1. α-molybdenum trioxide, Al in an interstitial position (Al_i): DD-RSH-CAM (remark: a lower state may be missing; a less sure level; this method missed its lab check on levels) 0–0 transition energy for hole capture starting from charge state +2 2.78 eV, relaxation energy E_rel (hole capture, initial charge +2) 0.84 eV, average phonon energy for hole capture in charge state +2 91 meV, S (Huang–Rhys, lower bound) for h⁺ capture at q = +2 9.2, classical barrier ΔEb for non-radiative hole capture in the +2 charge state 1.13 eV, luminescence peak if a centre of charge +2 captures a hole radiatively 1.94 eV
2. GaAlSb2 [P-4m2], vanadium (V, which isn't a vacancy) on Al's site, an ordered alloy: DD-RSH-CAM (remark: this method missed its lab check on levels) zero-phonon line energy E_ZPL for capture of an electron by the defect with charge 0 0.65 eV, relaxation energy for electron capture in charge state 0 0.16 eV, mean phonon energy of the q → q − 1 electron-capture transition with q = 0 19 meV, lower limit of the Huang-Rhys parameter for electron capture at q = 0 8.6, classical activation energy for non-radiative electron capture by a centre of charge 0 0.37 eV, emission peak energy for radiative electron capture in charge state 0 0.49 eV